{"compound": "α-BrNTi", "space_group": "No. 59", "system": "temperature: 300, bands: hse06, carriers: electrons, doping: 19", "method": "AMSET (r2SCAN's bands fitted to HSE06's, without spin-orbit coupling)", "μe (AMSET, 300 K) [cm2/V·s]": 154, "AMSET electron mobility along the second-best axis at room temperature [cm2/V·s]": 189, "fraction of electron scattering due to polar phonons in the pure crystal at room temperature [%]": 93, "intrinsic electron–polar-phonon scattering rate at room temperature [per ps]": 22.5, "μn from AMSET at room temperature and 10¹⁹ electrons/cm³ [cm2/V·s]": 111, "σ (AMSET, ne = 10¹⁹ cm⁻³, T = 300 K) [S/cm]": 177}